{"formula": "Si2CGe", "sg": "No. 6", "case": "V(Ge)^{×} (site 2 of 2), periodic cell with 32 atoms", "xc": "GFN1-xTB (tight binding)", "density of states N(E) averaged over approximately E_F ± 0.4 eV [states/eV per atom]": 0.231}
{"formula": "Hf3MoN2", "sg": "No. 38", "xc": "DFT-LDA", "density of states N(E) averaged over approximately E_F ± 0.4 eV [states/eV per atom]": 0.496}